Formula  Symmetry  System  Functional  Remark  Result
V₃GaC  #63  -  DFT-r2SCAN  -  formation enthalpy -0.51 eV atom⁻¹
Mg2MnCl6  C2/m  sheet, 1 layer  DFT-r2SCAN  -  magnetization M 0.56 μ_B/atom
Li₂MnTeO₆  #146  phosphorus incorporated on the oxygen sublattice (PO) (site 2 of 2), with 8.33% phosphorus  HSE12  -  calculated energy gap between occupied and unoccupied states 0.827 eV; net spin magnetisation per cell 7 Bohr magnetons; largest on-site spin moment 3.221 Bohr magnetons
Fe3CoPt4  P4/mmm  (110) surface, 3.8 Å film  HISS  doubtful: it includes the strain energy of another functional's geometry  surface energy 1.90 J/m²
Zr₂Ti₃VC₆  #123  tantalum incorporated on the zirconium sublattice (Ta_Zr), substitution level 1/8  DFT-r2SCAN  -  ΔE_sub -0.44 eV
MgZn6Ga2  Immm  neutral Mg interstitial, 27-atom cell  DFT-PBEsol  -  density of states within about 0.4 eV of the Fermi energy 0.293 states/eV per atom
ZrTiSn  -  film, in (001) orientation,, approximately 8 Å thick, indexed in the unit cell of the ordered structure  DFT-HSE06  -  largest on-site spin moment 1.151 Bohr magnetons
VPd₃Cu₂(101) slab  #123  slab thickness = 13.2 Å  r²SCAN+SOC  -  calculated bandgap energy 0.00 eV